DFT results

DFT-r2SCAN predicts that Cl on Se's site next to N on Se's site in zinc-blende ZnSe (F-43m) (charge 0) (remark: such values missed their lab check, which had only other elements) has an initial-state Zn 2p core-level binding energy shift relative to the pristine crystal for an atom 1.6 Å from the defect center of -0.06 eV, an initial-state Zn 2p core-level shift (CLS) in binding energy vs. pristine bulk, mean over 2 atoms 2.8 Å from the defect centre of -0.44 eV, an initial-state Zn 2p core-level shift (CLS) in binding energy vs. pristine bulk, mean over 2 atoms 3.2 Å from the defect centre of 0.21 eV, an initial-state Zn 2p core-level binding energy shift relative to the pristine crystal for an atom 3.9 Å from the defect center of -0.44 eV, an initial-state Zn 2p core-level binding energy shift relative to the pristine crystal for an atom 4.4 Å from the defect center of 0.27 eV and an initial-state Se 3d core-level shift (CLS) in binding energy vs. pristine bulk, mean over 2 atoms 4.4 Å from the defect centre of -0.11 eV.